First-principles data

Li2CaTiO4 (lithium calcium titanium oxide) (Pmn21, #31) was studied in r2SCAN, where its volume per atom equals 11.8 Å3/atom.